First-principles data

| Crystal | Symmetry | Case | Theory | Result | experiment |
|---|---|---|---|---|---|
| tantalum titanium vanadium boride Ta2TiVB4 | P2/m | - | PET-OMat-S (machine-learned potential) | average volume per atom 11 Å³/atom | - |
| ordered Sn0.75Ge0.25O | Cm | - | B3LYP | calculated smallest valence-to-conduction band gap at the same k-point 2.980 eV | - |
| niobium tungsten oxide NbW3O8 | Cmmm | - | DFT-r2SCAN | DOS near EF (about ±0.4 eV) 0.311 states/eV per atom | - |
| chromium sulfide Cr5S8 | P-3m1 | at 2 GPa | DFT-PBE | net spin moment 1.0 μB/atom | - |
| aluminum gallium cadmium sulfide AlGaCdS4 | - | 2D sheet | WC | DOS near EF (about ±0.2 eV) 0.250 states/eV per atom | - |
| ordered Hf0.75Zr0.25S2 | Cmmm | - | DFT-PBEsol | E_form -1.3 eV per atom | - |
| hafnium zirconium titanium oxide HfZrTi2O8 | Pm | +1.6% biaxial strain in the (001) plane | HSEsol | calculated smallest valence-to-conduction band gap at the same k-point 4.870 eV | - |
| tetragonal Ruddlesden-Popper Hf2Sr3O7 | - | at 6 GPa | DFT-HSE06 | calculated bandgap 5.3 eV | - |
| ordered Ta0.2Nb0.8N | R-3m | at 8 GPa | DFT-PBE | calculated bandgap 0.0 eV | - |
| Hf2SSe3 | P3m1 | - | PET-OMat-S+D3(BJ) (machine-learned potential) | GH 27.94 GPa; isotropic Young's modulus in the Voigt–Reuss–Hill (VRH) scheme 67.94 GPa; single-crystal elastic constant C11 124.3 GPa; single-crystal elastic constant C12 28.43 GPa; single-crystal elastic constant C13 11.51 GPa; single-crystal elastic constant C33 49.00 GPa | - |
| cubic WO3 | - | +0.8% biaxial strain in the (110) plane | PBE+rVV10L | calculated smallest valence-to-conduction band gap at the same k-point 1.599 eV | unstrained WO3 (P21/c): smallest direct gap 3.5 eV (direct optical gap, photoelectrochemical) |
| indium gallium aluminum nitride InGa4AlN6 | P3m1 | - | DFT-PBE | orientationally averaged effective hole mass (harmonic average) 0.556 mₑ | - |
| B1 YS | - | at 1.5 GPa | DFT-PBEsol | unit cell dimension a 5.432 angstrom; density 5.012 g cm⁻³; mean nearest-neighbour (NN) spacing 2.716 angstrom; distance from sulfur to the closest atom in its first coordination shell 2.716 angstrom; largest S–ligand distance in the first coordination shell 2.716 angstrom; ΔV/V0 -1.395 % | YS (NaCl type, Fm-3m): a = 5.47 Å (at 1:1 composition, vacancies on both sublattices); YS (cubic, Fm-3m) at ambient pressure: density 4.95 g/cm³ (theoretical density) |
| dhcp Al | P63/mmc | +2% biaxial strain in the (0001) plane | DFT-r2SCAN | lowest zone-center optical phonon frequency (negative if imaginary) 100.4 1/cm | - |
| Fe-Co-Pt compound FeCoPt | P3m1 | on the lattice of FeCoNi | DFT-PBE | DOS near EF (about ±0.2 eV) 1.254 states/eV per atom; mean Fermi speed 3.164 10⁵ m/s; near-EF spin polarization 21.34 %; highest spin magnetic moment among all atomic sites 1.974 Bohr magnetons | - |
| TiAl | Cmmm | - | DFT-r2SCAN | average volume per atom 16 Å³/atom | - |